Simulation summary

formula & symmetry & case & method & result & expt. \\
\hline
AmRbCO$_5$ & P6$_3$/mmc & neutral missing O atom (4-fold site), 48-atom supercell & DFT (r2SCAN) & M$_{tot}$ per cell 26 μ_B; largest atomic spin magnetic moment 5.793 μ_B & - \\
CrWTa$_4$ & P4/mmm & neutral missing Ta atom (next to 1 Cr, 9 Ta and 4 W), 24-atom supercell & DFT (r2SCAN) & average outward relaxation of the first-neighbor shell around the defect -0.034 Å; largest displacement magnitude among host-lattice atoms 0.093 Å & - \\
MgLa2SiO6 & I4/m & Li substituting for Mg, 1 in 4 & DFT (r2SCAN) & lattice parameter along the a axis 5.371 Å; cell length c 7.623 Å; ⟨d$_{NN}$⟩ (dopant site, 6-fold coordination) 2.049 Å; ΔV/V (per-atom volumes) -0.255 % & - \\
kyanite (Al$_2$SiO$_5$) & - & Mn incorporated on the Al sublattice (site 4 of 4), 1 of 8 replaced & DD-r²SCANH & computed largest spacing between adjacent energy levels near the Fermi level 5.513 eV; computed occupied-unoccupied gap 5.513 eV; M$_{tot}$ per cell 4 μ_B; largest atomic spin magnetic moment 3.545 μ_B & undoped Al2SiO5 (kyanite, P-1): band gap 9.4 eV (300 K, normal-incidence specular reflectance) \\